[HSE] Al5Co6Ta (space group Cmmm), neutral Al-site vacancy (V(Al)) (site 3 of 3), relative to the pure elements, supercell of 36 atoms (remark: doubtful: it includes the strain energy of another functional's geometry): defect formation enthalpy ΔHf = 3.8 eV
[MACE-MPA-0 (machine-learned potential)] La2Fe2Al2C (space group C2/m), (010) surface, 10.5 Å film: surface energy per unit area = 1.2 J/m^2
[PBEsol+U] Na3CrSiCO7 (space group P21/m): net spin moment = 0.2 μ_B/atom
[optB86b-vdW] Pt5In, (010) film, about 8 Å thick ({110} on the underlying cubic axes), with Au for the outermost Pt: density of states within about 0.2 eV of the Fermi energy = 0.662 states/eV per atom
[r²SCAN] LaIr2Zn2B (space group P4/mmm), Sr substituting for La, 1 in 4: density of states within about 0.4 eV of the Fermi energy = 0.290 states/eV per atom
[optB86b-vdW] Mg4Rh2Ag3 (space group P-3m1), (10-10) surface, 7.7 Å film: workfunction = 4.1 eV
[GGA-PBEsol] TaO2 (space group I41/a), Nb incorporated on the Ta sublattice (Nb(Ta)), substituted fraction x = 1/8: substitution energy = 0.1 eV
[GGA-PBEsol] IrLaGe, (001)-oriented film, thickness ≈ 10 Å, indices referred to the ordered cell: unit cell dimension a = 6.458 Å, cell parameter along the b axis = 6.458 Å, mean nearest-neighbour distance = 2.543 Å, distance between the outermost atomic planes = 8.322 Å
[optB88-vdW] NbZrGe2Sb2 (space group P4mm): density of states within about 0.4 eV of the Fermi energy = 0.315 states/eV per atom
[HSEsol] MgGa2GeO6 (space group C2/c): theoretical minimum vertical band gap = 4.018 eV
[BEEF-vdW] Cu2BaTe2 (space group Pnma), (010) slab, 4.4-Å-thick slab: E_vac − E_CBM = 3.0 eV
[HSE] Na2PbI4 (space group Cmmm), Sn substituting for Pb, 25% Sn: theoretical largest eigenvalue gap in the neighborhood of the Fermi level = 3.161 eV, theoretical energy gap between occupied and unoccupied states = 3.161 eV
[HSE] NaSrBi, (10-10) film, about 7 Å thick (on the ordered crystal's own axes), with Ba for the outermost Sr: theoretical energy gap = 0.7 eV
[MACE-MPA-0 (machine-learned potential)] Pb2SBr2 (space group Cmcm) (remark: doubtful: it includes the strain energy of another functional's geometry): heat of formation = -0.9 eV atom⁻¹
[r2SCAN+rVV10] cubic NiSrO3, Co incorporated on the Ni sublattice (Co(Ni)), substituted fraction x = 1/8 (remark: doubtful): density of states within about 0.4 eV of the Fermi energy = 0.759 states/eV per atom, degree of spin polarisation around EF = 7.74 %, total spin magnetic moment of the cell = 5.384 μB, largest single-site spin moment (m_max) = 2.669 μB
[GGA-PBEsol] RuVO3 (space group P-1), (010) slab, 12.7-Å-thick slab (remark: doubtful): workfunction = 4.4 eV
[HSE] Pd3Pt2 (space group I4/mmm), neutral Pd-site vacancy (V(Pd)) (next to 8 Pd and 4 Pt), 25-atom host supercell, Pd-rich regime (remark: doubtful: it includes the strain energy of another functional's geometry): defect formation enthalpy ΔHf = 1.1 eV
[r²SCAN] SnPb4S4Se (space group Imm2), (010) slab, 5.9-Å-thick slab: surface energy per unit area = 0.1 J/m^2
[r²SCAN] CaCsSbCl6 (space group P312), (11-20) slab, 10.5-Å-thick slab: VBM depth below vacuum = 7.0 eV
[HISS] Mo2WTa2S10 (space group Cm), 2D sheet, 1 layer thick: theoretical energy gap = 0.0 eV
[HSE] CeC3O6H3 (space group R3m), neutral H vacancy, 26-atom cell: total spin magnetic moment of the cell = 1 μB, largest single-site spin moment (m_max) = 0.947 μB
[r²SCAN] Hf3RhCu2Al3 (space group P31m), Ga substituting for Al, 1 in 9: density of states within about 0.4 eV of the Fermi energy = 0.575 states/eV per atom
[r²SCAN] ilmenite SnZnO3, P incorporated on the Zn sublattice (P(Zn)), 12.5% P-doped: unit cell dimension a = 5.322 Å, unit cell dimension c = 14.36 Å, average of the 6 shortest interatomic distances from the doping site = 2.232 Å, relative change in volume per atom = 3.017 %
[HISS] In8Au (space group I4/mmm): theoretical energy gap = 0.0 eV